First-principles data

## MnCuSb (F-43m)
the RPA on the rivals' mixture (on r²SCAN's orbitals) results
energy above the rivals' mixture by the RPA: -18 meV per atom